aminated m-HfO2(001) with 3.8 bridging NH2/nm² and 3.8 bridging OH/nm², reaction MoO2Cl2 → MoO2Cl(H)* + Cl* (addition of the surface's O-H to its oxo ligand, with what it took from the surface in brackets, in which further bonds part too), 1.06 nm² cell, gas at 10 Pa by transition-state theory on rev-vdW-DF2//r2SCAN+rVV10 (remark: this method missed its lab check on sticking probabilities; a lower path may exist; other bonds change too; the product can fall back, so it assumes a further step that takes 1 s; the saddle may be that of another motion; the slab has a lower form; with estimated vibrations) → log10 of the net turnover frequency in s⁻¹ at 150 °C, neglecting competing reactions -2.0, log10 of the net turnover frequency in s⁻¹ at 250 °C, neglecting competing reactions -2.1, log10 of the net turnover frequency in s⁻¹ at 350 °C, neglecting competing reactions -3.8, log10 of the net turnover frequency in s⁻¹ at 450 °C, neglecting competing reactions -5.2